DFT results

According to HSE06 hybrid DFT, the C–Ge complex (C_N–Ge_Al) in w-AlN (charge -1, spin 1/2, about Cs symmetry, nucleus: Al with 4 N at 1.87 to 1.91 Å, 2.95 Å from the atom with the most spin, mean of 2 alike) (remark: this charge is never the stable one; the isotropic part lacks core polarization) has a ²⁷Al isotropic hyperfine coupling constant of -10.0 MHz and a ²⁷Al anisotropic hyperfine constant b (A∥ = a + 2b) of 1.60 MHz.